compound, functional, result
CCHC adsorbed on Ni(111), rev-vdW-DF2, nearest-neighbour C_ads–Ni_surf distance 1.84 Å; C-C bond length of the adsorbed species 1.43 Å; internal C-H bond length of the adsorbate 1.10 Å
"CH₃C adsorbed at the Ni-terminated (100) face of δ-Ni₂Si, with axes b < a < c", rev-vdW-DF2, nearest-neighbour C_ads–Ni_surf distance 1.89 Å; nearest-neighbour C_ads–Si_surf distance 1.90 Å; C-C bond length of the adsorbed species 1.50 Å; longest carbon-hydrogen bond length in the adsorbate 1.16 Å
Al/Ni-terminated NiAl(110) with adsorbed CCCCC, rev-vdW-DF2, nearest-neighbour C_ads–Ni_surf distance 1.95 Å; nearest-neighbour C_ads–Al_surf distance 2.13 Å; length of the longest C-C bond within the adsorbed species 1.35 Å